| formula | space group | theory | shear modulus of elasticity [GPa] | Young's modulus E [GPa] |
|---|---|---|---|---|
| Sc5AgPb3 | P63/mcm | r2SCAN meta-GGA | 45 | 112 |
| Mg4InGa7Te16 | P-4 | r2SCAN meta-GGA | 16 | 40 |
| TaW2 | P-3m1 | r2SCAN meta-GGA | 110 | 292 |
| BaRhPd<sub>7</sub>Bi<sub>24</sub> | R3, #146 | r2SCAN+rVV10 | 21 | 57 |
| TaGaSb | P4/nmm, #129 | DFT (PBEsol) | 89 | 220 |
| AgHg<sub>2</sub>BS<sub>4</sub> | Pmn2<sub>1</sub>, #31 | r2SCAN+rVV10 | 20 | 56 |
| BiNb<sub>2</sub>S<sub>4</sub> | C2, #5 | r2SCAN+rVV10 | 31 | 82 |
| LiMg3InTeSe4 | P1 | r2SCAN+rVV10 | 15 | 41 |
| Ba<sub>3</sub>AgCdS<sub>3</sub>F<sub>3</sub> | Pmmn, #59 | r2SCAN meta-GGA | 27 | 70 |
| Sr<sub>4</sub>LaThW<sub>4</sub>N<sub>12</sub> | Cmmm, #65 | r2SCAN meta-GGA | 84 | 215 |
| MgSnBi2 intermetallic | I-42d | r2SCAN+rVV10 | 13 | 36 |
| Ba<sub>2</sub>Sr<sub>2</sub>CuAsS<sub>3</sub> | P6<sub>3</sub>/mmc, #194 | r2SCAN meta-GGA | 33 | 81 |
| Ti15SiO32 | P1 | r2SCAN+U | 67 | 180 |
| Ta3Si | I-4 | r2SCAN meta-GGA | 92 | 242 |
| AlTi3O6 | R-3 | r2SCAN meta-GGA | 70 | 188 |
| ZrSiSe | I4/mmm, #139 | r2SCAN+rVV10 | 71 | 174 |
| γ′-TiCo<sub>3</sub> | - | r2SCAN meta-GGA | 65 | 177 |
| PbTa<sub>2</sub>O<sub>7</sub> | C2/c, #15 | r2SCAN meta-GGA | 68 | 173 |
| Rh2TiSn | I4/mmm | r2SCAN meta-GGA | 77 | 206 |
| Ba<sub>6</sub>CaNi<sub>2</sub>W<sub>3</sub>O<sub>18</sub> | I4/m, #87 | r2SCAN meta-GGA | 71 | 181 |
| Y4Ag2Sb | I-42d | r2SCAN+rVV10 | 14 | 40 |
| Hf<sub>5</sub>Sn<sub>2</sub>B<sub>8</sub> | P-6m2, #187 | r2SCAN meta-GGA | 148 | 349 |
| Pd<sub>37</sub>Se<sub>30</sub> | Pm-3m, #221 | r2SCAN meta-GGA | 33 | 90 |
| Sr<sub>2</sub>TaN<sub>3</sub> | C2/c, #15 | r2SCAN meta-GGA | 41 | 104 |